DFT results

Crystal; Case; Method; Remark; Change in the ferromagnetic slab's spin moment on coating [μB per molecule]
bare Ni(111) surface; ordered monolayer of the phosphonic acid C18H39O3P (R-PO(OH)2 → RPO3H* + ½ H2, R = octadecyl), molecular coverage 3.21 nm⁻², 1 per periodic cell; rev-vdW-DF2; "not checked against measurements; uncertain by about 0.2 μB"; 0.3